Relaxed structures from a DFT study of interstitial N at the threading edge (a-type) dislocation in AlN (P63mc)

They can include metastable forms and reference structures, such as a clean host or a free molecule. Learned potentials proposed many of the starting structures, and made any amorphous part.

The defect in the dipole's cell (Al340N341, charge +1), relaxed in r2SCAN:
681
Lattice="26.4386 0 -0.0002 1.6211 26.9622 -0.0001 0 0 9.9566" pbc="T T T"
Al 23.401 19.07 0.035
Al 18.047 19.309 0.005
Al 2.838 19.508 0.002
Al 20.266 21.893 0.021
Al 25.53 24.568 0.004
N 8.974 9.05 1.822
N 22.164 16.217 1.841
N 20.822 19.046 1.826
N 18.922 0.2 1.905
N 22.202 0.183 1.904
N 15.63 0.328 1.905
N 25.516 0.283 1.901
N 2.398 0.44 1.901
N 12.307 0.529 1.904
N 5.718 0.599 1.902
N 9.01 0.649 1.904
N 20.578 2.823 1.898
N 23.823 2.845 1.899
N 17.332 2.889 1.9
N 0.664 2.954 1.899
N 14.045 3.042 1.902
N 3.98 3.117 1.9
N 7.341 3.307 1.904
N 10.693 3.267 1.904
N 19.013 5.506 1.894
N 22.196 5.481 1.893
N 25.39 5.535 1.895
N 15.81 5.614 1.899
N 2.181 5.667 1.899
N 12.538 5.818 1.907
N 5.479 5.883 1.908
N 8.986 6.236 1.933
N 20.658 8.177 1.884
N 23.725 8.189 1.884
N 17.61 8.261 1.884
N 26.776 8.296 1.885
N 14.618 8.436 1.882
N 3.331 8.489 1.881
N 11.74 8.709 1.859
N 6.196 8.773 1.856
N 19.199 10.929 1.876
N 22.184 10.876 1.875
N 25.167 10.957 1.877
N 16.257 11.108 1.879
N 1.67 11.153 1.879
N 13.356 11.347 1.874
N 4.576 11.392 1.872
N 7.477 11.622 1.858
N 10.47 11.603 1.859
N 20.7 13.585 1.865
N 23.652 13.604 1.866
N 17.785 13.775 1.875
N 26.564 13.82 1.877
N 3.042 14.042 1.878
N 14.881 14.013 1.878
N 5.974 14.242 1.873
N 11.961 14.224 1.873
N 8.971 14.304 1.871
N 19.294 16.42 1.869
N 25.036 16.471 1.872
N 1.511 16.693 1.881
N 16.407 16.684 1.881
N 4.456 16.886 1.882
N 13.47 16.876 1.88
N 7.458 16.981 1.879
N 10.477 16.977 1.879
N 23.447 19.117 1.872
N 18.019 19.341 1.883
N 26.339 19.313 1.883
N 2.858 19.516 1.89
N 15.066 19.523 1.885
N 5.901 19.632 1.887
N 12.04 19.634 1.885
N 8.973 19.672 1.886
N 20.244 21.826 1.908
N 16.973 22.079 1.899
N 27.435 22.063 1.907
N 4.209 22.224 1.896
N 13.76 22.239 1.896
N 7.397 22.31 1.894
N 10.576 22.316 1.894
N 22.175 24.495 1.918
N 18.838 24.573 1.913
N 25.527 24.574 1.919
N 2.438 24.737 1.904
N 15.511 24.781 1.904
N 5.734 24.889 1.9
N 12.237 24.925 1.901
N 8.991 24.961 1.9
N 24.385 21.875 2.111
N 23.128 21.862 2.233
Al 18.939 2.009 2.478
Al 22.202 1.992 2.479
Al 15.66 2.136 2.479
Al 25.486 2.086 2.477
Al 2.355 2.236 2.479
Al 12.336 2.338 2.48
Al 5.689 2.406 2.479
Al 9.011 2.466 2.479
Al 20.597 4.624 2.479
Al 23.803 4.646 2.479
Al 0.595 4.749 2.48
Al 17.387 4.689 2.48
Al 14.138 4.838 2.482
Al 3.871 4.907 2.482
Al 7.245 5.106 2.497
Al 10.805 5.057 2.507
Al 19.105 7.303 2.482
Al 22.194 7.277 2.481
Al 25.285 7.331 2.482
Al 16.047 7.408 2.484
Al 1.91 7.458 2.484
Al 4.897 7.646 2.486
Al 13.054 7.59 2.486
Al 7.702 7.946 2.497
Al 10.213 7.896 2.489
Al 20.676 9.965 2.479
Al 23.698 9.978 2.479
Al 17.675 10.053 2.48
Al 26.697 10.089 2.481
Al 14.725 10.235 2.479
Al 3.206 10.285 2.479
Al 6.104 10.541 2.476
Al 11.826 10.491 2.474
Al 8.969 10.749 2.473
Al 19.194 12.707 2.477
Al 22.181 12.651 2.475
Al 25.164 12.737 2.478
Al 1.652 12.946 2.478
Al 16.262 12.901 2.478
Al 13.356 13.137 2.477
Al 4.568 13.173 2.478
Al 7.487 13.37 2.479
Al 10.448 13.354 2.479
Al 20.682 15.341 2.475
Al 23.662 15.364 2.471
Al 17.773 15.559 2.478
Al 26.556 15.606 2.478
Al 3.04 15.826 2.48
Al 14.878 15.806 2.479
Al 5.983 16.012 2.481
Al 11.947 15.998 2.48
Al 8.968 16.072 2.48
Al 22.178 17.944 2.451
Al 19.336 18.191 2.475
Al 24.934 18.257 2.468
Al 1.44 18.468 2.484
Al 16.479 18.478 2.483
Al 4.416 18.667 2.482
Al 13.519 18.661 2.481
Al 7.449 18.76 2.48
Al 10.497 18.757 2.48
Al 21.692 20.608 2.488
Al 26.013 21.015 2.516
Al 18.5 21.088 2.475
Al 2.672 21.294 2.471
Al 15.307 21.299 2.476
Al 5.832 21.414 2.477
Al 12.142 21.417 2.477
Al 8.988 21.455 2.478
Al 20.469 23.642 2.481
Al 23.865 23.721 2.523
Al 17.113 23.868 2.479
Al 27.263 23.858 2.473
Al 4.13 24.011 2.478
Al 13.836 24.029 2.478
Al 7.38 24.1 2.478
Al 10.604 24.107 2.478
Al 22.173 26.31 2.475
Al 18.871 26.389 2.48
Al 25.504 26.391 2.465
Al 2.395 26.535 2.477
Al 15.548 26.584 2.479
Al 5.711 26.685 2.478
Al 12.256 26.728 2.478
Al 8.993 26.763 2.478
N 7.673 7.845 4.346
N 10.247 7.812 4.345
N 8.966 10.719 4.331
N 20.665 15.311 4.349
N 23.674 15.337 4.349
N 22.141 17.867 4.31
N 19.331 18.16 4.347
N 18.944 2.016 4.39
N 22.203 2.003 4.39
N 25.487 2.114 4.385
N 15.661 2.154 4.392
N 2.355 2.265 4.389
N 5.691 2.431 4.394
N 12.332 2.361 4.395
N 9.01 2.487 4.395
N 20.599 4.632 4.383
N 17.393 4.697 4.385
N 23.802 4.658 4.383
N 0.591 4.767 4.383
N 3.864 4.928 4.388
N 14.143 4.854 4.389
N 7.251 5.131 4.396
N 10.781 5.093 4.396
N 19.11 7.299 4.373
N 22.194 7.277 4.373
N 25.28 7.33 4.373
N 1.894 7.45 4.371
N 16.061 7.397 4.372
N 4.863 7.62 4.365
N 13.084 7.564 4.366
N 17.669 10.037 4.368
N 20.675 9.956 4.367
N 23.7 9.97 4.367
N 26.702 10.076 4.368
N 14.719 10.213 4.367
N 3.209 10.267 4.367
N 6.106 10.513 4.355
N 11.821 10.463 4.357
N 22.181 12.637 4.36
N 19.18 12.688 4.361
N 25.177 12.72 4.362
N 1.663 12.931 4.369
N 16.246 12.879 4.366
N 13.341 13.115 4.365
N 4.578 13.156 4.365
N 10.437 13.334 4.355
N 7.492 13.351 4.354
N 17.758 15.537 4.363
N 26.561 15.598 4.368
N 3.042 15.818 4.371
N 14.867 15.787 4.369
N 5.987 16.001 4.367
N 11.938 15.984 4.366
N 8.966 16.061 4.364
N 24.931 18.251 4.358
N 1.41 18.484 4.378
N 16.486 18.461 4.373
N 4.405 18.664 4.378
N 13.522 18.652 4.375
N 7.446 18.758 4.375
N 10.497 18.754 4.374
N 21.727 20.59 4.436
N 18.543 21.09 4.409
N 2.645 21.304 4.385
N 15.327 21.304 4.392
N 5.823 21.423 4.385
N 12.149 21.424 4.385
N 8.988 21.464 4.383
N 20.483 23.641 4.409
N 17.122 23.884 4.397
N 27.277 23.882 4.392
N 4.128 24.03 4.391
N 13.84 24.046 4.391
N 7.38 24.117 4.388
N 10.605 24.123 4.388
N 22.188 26.292 4.398
N 18.875 26.4 4.398
N 25.513 26.421 4.381
N 2.397 26.566 4.39
N 15.548 26.606 4.394
N 5.712 26.711 4.391
N 12.255 26.749 4.392
N 8.994 26.784 4.391
N 25.869 21.116 4.452
N 23.935 23.683 4.465
Al 12.547 5.826 4.943
Al 5.464 5.894 4.94
Al 8.975 6.295 4.865
Al 8.971 8.991 4.944
Al 18.924 0.216 4.967
Al 22.207 0.208 4.967
Al 25.53 0.333 4.966
Al 15.623 0.355 4.968
Al 2.408 0.479 4.968
Al 5.722 0.627 4.966
Al 12.302 0.555 4.966
Al 9.009 0.671 4.965
Al 20.578 2.844 4.966
Al 17.331 2.909 4.966
Al 23.825 2.873 4.965
Al 0.668 2.988 4.965
Al 3.981 3.148 4.963
Al 14.042 3.067 4.963
Al 7.341 3.333 4.957
Al 10.691 3.297 4.957
Al 19.016 5.517 4.964
Al 22.196 5.494 4.964
Al 15.818 5.623 4.96
Al 25.387 5.55 4.963
Al 2.172 5.682 4.958
Al 20.658 8.174 4.967
Al 23.724 8.188 4.966
Al 17.611 8.252 4.967
Al 26.774 8.291 4.966
Al 14.623 8.419 4.967
Al 3.324 8.475 4.966
Al 6.201 8.735 4.958
Al 11.737 8.675 4.957
Al 19.191 10.912 4.968
Al 22.184 10.864 4.968
Al 25.175 10.942 4.968
Al 1.68 11.134 4.967
Al 16.245 11.086 4.967
Al 13.342 11.321 4.965
Al 4.588 11.368 4.966
Al 7.487 11.592 4.963
Al 10.456 11.572 4.963
Al 20.689 13.557 4.968
Al 23.661 13.58 4.967
Al 17.767 13.748 4.966
Al 26.576 13.8 4.967
Al 3.056 14.021 4.969
Al 14.862 13.987 4.967
Al 5.987 14.22 4.968
Al 11.945 14.201 4.967
Al 8.969 14.285 4.966
Al 22.162 16.17 4.959
Al 19.282 16.382 4.964
Al 25.028 16.449 4.966
Al 1.513 16.678 4.974
Al 16.394 16.658 4.97
Al 4.465 16.869 4.973
Al 13.459 16.857 4.971
Al 7.462 16.969 4.971
Al 10.474 16.964 4.97
Al 20.84 18.962 4.98
Al 23.368 19.029 4.959
Al 18.038 19.311 4.977
Al 26.29 19.302 4.997
Al 2.849 19.507 4.98
Al 15.074 19.509 4.976
Al 5.901 19.627 4.975
Al 12.043 19.628 4.973
Al 8.975 19.669 4.972
Al 20.308 21.817 4.984
Al 16.985 22.088 4.978
Al 27.474 22.108 4.987
Al 4.215 22.238 4.975
Al 13.764 22.249 4.973
Al 7.401 22.321 4.972
Al 10.579 22.326 4.971
Al 22.165 24.475 4.976
Al 18.832 24.591 4.971
Al 25.606 24.655 4.968
Al 2.464 24.783 4.973
Al 15.506 24.804 4.971
Al 5.744 24.915 4.971
Al 12.235 24.944 4.969
Al 8.995 24.981 4.969
Al 24.364 22.024 5.195
N 11.74 8.709 6.838
N 6.196 8.774 6.834
N 8.974 9.05 6.801
N 7.477 11.622 6.837
N 10.47 11.603 6.838
N 20.699 13.58 6.844
N 23.652 13.605 6.844
N 8.97 14.304 6.849
N 22.165 16.206 6.819
N 19.288 16.405 6.844
N 23.394 19.185 6.807
N 18.928 0.189 6.882
N 22.209 0.17 6.884
N 15.634 0.322 6.883
N 25.528 0.299 6.88
N 2.403 0.445 6.879
N 12.309 0.527 6.883
N 5.719 0.6 6.881
N 9.011 0.648 6.883
N 20.578 2.819 6.877
N 23.823 2.844 6.877
N 17.334 2.885 6.878
N 0.667 2.959 6.877
N 14.046 3.04 6.88
N 3.981 3.119 6.879
N 7.342 3.308 6.883
N 10.694 3.266 6.882
N 19.013 5.505 6.873
N 22.196 5.48 6.871
N 25.39 5.535 6.873
N 15.81 5.612 6.877
N 2.182 5.669 6.878
N 12.539 5.817 6.885
N 5.48 5.885 6.886
N 8.986 6.236 6.911
N 20.658 8.176 6.862
N 23.724 8.189 6.862
N 17.61 8.259 6.863
N 26.776 8.297 6.863
N 14.618 8.435 6.86
N 3.33 8.491 6.859
N 19.199 10.927 6.854
N 22.184 10.876 6.853
N 25.167 10.958 6.855
N 16.256 11.105 6.857
N 1.669 11.157 6.858
N 13.356 11.346 6.852
N 4.575 11.394 6.851
N 17.783 13.77 6.853
N 26.559 13.831 6.857
N 3.039 14.047 6.857
N 14.881 14.013 6.857
N 5.973 14.243 6.851
N 11.96 14.224 6.851
N 25.017 16.501 6.851
N 1.502 16.706 6.86
N 16.406 16.683 6.86
N 4.453 16.888 6.86
N 13.469 16.876 6.858
N 7.457 16.981 6.858
N 10.477 16.977 6.857
N 20.807 18.999 6.852
N 18.022 19.333 6.861
N 26.316 19.343 6.86
N 2.85 19.522 6.869
N 15.067 19.523 6.863
N 5.898 19.632 6.866
N 12.04 19.634 6.864
N 8.973 19.671 6.864
N 20.348 21.8 6.909
N 16.996 22.071 6.887
N 27.47 22.092 6.879
N 4.213 22.225 6.877
N 13.766 22.237 6.877
N 7.398 22.31 6.873
N 10.578 22.316 6.873
N 22.188 24.456 6.885
N 18.852 24.557 6.89
N 25.598 24.624 6.872
N 2.454 24.751 6.882
N 15.516 24.777 6.883
N 5.738 24.891 6.879
N 12.239 24.924 6.879
N 8.993 24.961 6.878
N 24.263 21.968 7.054
Al 21.819 20.51 7.336
Al 22.167 17.92 7.431
Al 24.907 18.299 7.443
Al 18.544 21.071 7.436
Al 25.993 21.085 7.439
Al 23.94 23.828 7.413
Al 18.941 2.003 7.457
Al 22.202 1.988 7.457
Al 15.662 2.132 7.457
Al 25.49 2.094 7.459
Al 2.357 2.24 7.458
Al 12.337 2.336 7.458
Al 5.69 2.407 7.457
Al 9.011 2.465 7.457
Al 20.597 4.622 7.457
Al 23.803 4.646 7.458
Al 17.388 4.686 7.458
Al 0.597 4.752 7.459
Al 14.139 4.837 7.461
Al 3.872 4.909 7.461
Al 7.246 5.106 7.476
Al 10.805 5.056 7.485
Al 19.105 7.302 7.46
Al 22.194 7.276 7.459
Al 25.285 7.331 7.46
Al 16.047 7.407 7.462
Al 1.91 7.459 7.463
Al 4.897 7.647 7.464
Al 13.054 7.59 7.464
Al 7.701 7.946 7.475
Al 10.212 7.896 7.467
Al 20.677 9.964 7.458
Al 23.698 9.978 7.458
Al 17.674 10.052 7.459
Al 26.697 10.091 7.459
Al 14.725 10.234 7.457
Al 3.205 10.287 7.458
Al 6.103 10.543 7.454
Al 11.826 10.491 7.453
Al 8.968 10.749 7.452
Al 22.181 12.649 7.454
Al 19.193 12.705 7.456
Al 25.163 12.738 7.456
Al 16.26 12.899 7.456
Al 1.648 12.952 7.457
Al 13.355 13.137 7.455
Al 4.565 13.176 7.456
Al 7.486 13.37 7.458
Al 10.447 13.355 7.457
Al 20.678 15.335 7.452
Al 23.663 15.363 7.452
Al 17.769 15.552 7.454
Al 26.545 15.623 7.456
Al 3.033 15.832 7.459
Al 14.877 15.806 7.457
Al 5.98 16.014 7.459
Al 11.946 15.998 7.458
Al 8.967 16.072 7.458
Al 19.321 18.167 7.455
Al 1.422 18.485 7.467
Al 16.479 18.478 7.459
Al 4.409 18.668 7.461
Al 13.52 18.661 7.459
Al 7.448 18.76 7.459
Al 10.496 18.757 7.458
Al 2.675 21.297 7.466
Al 15.318 21.297 7.452
Al 5.833 21.414 7.458
Al 12.145 21.417 7.455
Al 8.989 21.455 7.457
Al 20.483 23.626 7.453
Al 17.121 23.863 7.456
Al 27.291 23.876 7.467
Al 4.136 24.013 7.459
Al 13.838 24.028 7.456
Al 7.382 24.1 7.457
Al 10.605 24.107 7.457
Al 22.174 26.297 7.456
Al 18.875 26.38 7.454
Al 25.527 26.412 7.466
Al 2.404 26.543 7.46
Al 15.551 26.581 7.456
Al 5.714 26.687 7.457
Al 12.257 26.727 7.456
Al 8.994 26.763 7.456
Al 23.953 21.799 9.051
N 1.893 7.448 9.349
N 4.862 7.619 9.343
N 13.084 7.564 9.344
N 7.673 7.845 9.324
N 10.246 7.812 9.323
N 17.67 10.038 9.346
N 20.675 9.957 9.345
N 23.7 9.97 9.345
N 26.702 10.076 9.346
N 14.719 10.213 9.346
N 3.209 10.267 9.345
N 6.105 10.513 9.333
N 11.821 10.463 9.336
N 8.966 10.719 9.309
N 22.182 12.639 9.338
N 19.182 12.691 9.34
N 25.176 12.721 9.34
N 1.662 12.931 9.346
N 16.246 12.88 9.345
N 13.341 13.115 9.343
N 4.577 13.156 9.343
N 10.437 13.335 9.333
N 7.491 13.351 9.333
N 20.672 15.319 9.327
N 23.673 15.341 9.327
N 17.76 15.537 9.341
N 26.559 15.598 9.342
N 3.04 15.82 9.348
N 14.868 15.788 9.347
N 5.985 16.003 9.345
N 11.939 15.984 9.344
N 8.965 16.062 9.343
N 22.173 17.894 9.291
N 19.337 18.157 9.33
N 24.923 18.248 9.325
N 22.243 20.728 9.259
N 25.8 21.093 9.338
N 23.873 23.671 9.337
N 18.944 2.017 9.368
N 22.204 1.999 9.366
N 25.483 2.1 9.367
N 15.66 2.156 9.369
N 2.353 2.26 9.368
N 5.69 2.43 9.372
N 12.332 2.361 9.373
N 9.009 2.487 9.373
N 20.6 4.631 9.361
N 17.393 4.698 9.363
N 23.802 4.656 9.361
N 0.589 4.763 9.362
N 3.863 4.926 9.367
N 14.142 4.855 9.367
N 7.25 5.131 9.375
N 10.781 5.093 9.374
N 19.111 7.299 9.352
N 22.194 7.276 9.352
N 25.28 7.329 9.351
N 16.061 7.397 9.35
N 1.399 18.486 9.357
N 16.495 18.464 9.352
N 4.399 18.666 9.356
N 13.526 18.652 9.353
N 7.444 18.759 9.353
N 10.497 18.754 9.352
N 18.589 21.081 9.372
N 2.613 21.306 9.377
N 15.337 21.302 9.368
N 5.815 21.424 9.365
N 12.151 21.424 9.363
N 8.986 21.464 9.362
N 20.481 23.663 9.383
N 17.126 23.884 9.374
N 27.249 23.869 9.382
N 4.12 24.028 9.371
N 13.841 24.045 9.369
N 7.377 24.116 9.367
N 10.605 24.123 9.366
N 22.183 26.294 9.373
N 18.873 26.407 9.372
N 25.499 26.38 9.379
N 2.392 26.556 9.371
N 15.548 26.606 9.372
N 5.71 26.709 9.37
N 12.255 26.748 9.37
N 8.993 26.783 9.369
Al 8.975 6.295 9.843
Al 18.924 0.218 9.947
Al 22.204 0.203 9.946
Al 25.518 0.309 9.948
Al 15.622 0.359 9.946
Al 2.403 0.472 9.947
Al 5.721 0.625 9.944
Al 12.302 0.555 9.944
Al 9.009 0.67 9.943
Al 20.579 2.843 9.944
Al 17.331 2.91 9.943
Al 23.824 2.87 9.944
Al 0.664 2.981 9.944
Al 3.98 3.145 9.941
Al 14.041 3.068 9.941
Al 7.341 3.332 9.935
Al 10.69 3.297 9.935
Al 19.017 5.517 9.942
Al 22.196 5.493 9.942
Al 25.386 5.549 9.941
Al 15.818 5.623 9.938
Al 2.17 5.68 9.937
Al 12.546 5.827 9.921
Al 5.463 5.893 9.918
Al 20.658 8.175 9.945
Al 23.724 8.188 9.944
Al 17.612 8.253 9.945
Al 26.774 8.29 9.945
Al 14.623 8.419 9.945
Al 3.323 8.474 9.945
Al 6.201 8.735 9.936
Al 11.737 8.675 9.936
Al 8.971 8.991 9.922
Al 19.192 10.914 9.946
Al 22.184 10.865 9.946
Al 25.175 10.943 9.946
Al 1.68 11.134 9.945
Al 16.245 11.086 9.945
Al 13.342 11.322 9.943
Al 4.588 11.368 9.944
Al 7.487 11.592 9.941
Al 10.456 11.572 9.941
Al 20.692 13.562 9.946
Al 23.661 13.583 9.946
Al 17.767 13.748 9.946
Al 26.576 13.801 9.944
Al 3.056 14.022 9.946
Al 14.862 13.987 9.945
Al 5.987 14.221 9.946
Al 11.944 14.201 9.945
Al 8.969 14.286 9.944
Al 22.169 16.183 9.943
Al 19.282 16.375 9.949
Al 25.029 16.454 9.942
Al 16.395 16.658 9.948
Al 13.46 16.857 9.949
Al 7.461 16.969 9.949
Al 10.473 16.965 9.948
Al 13.767 22.248 9.95
Al 7.396 22.32 9.95
Al 10.579 22.326 9.949
Al 15.506 24.805 9.949
Al 5.739 24.912 9.949
Al 12.235 24.944 9.947
Al 8.993 24.98 9.947
Al 1.508 16.681 9.951
Al 4.462 16.87 9.951
Al 20.855 18.919 9.953
Al 26.269 19.322 9.953
Al 15.079 19.508 9.955
Al 5.897 19.628 9.952
Al 12.044 19.628 9.951
Al 8.974 19.669 9.95
Al 16.989 22.091 9.952
Al 27.38 22.081 9.955
Al 4.197 22.236 9.952
Al 22.183 24.475 9.954
Al 18.825 24.609 9.954
Al 2.445 24.767 9.953
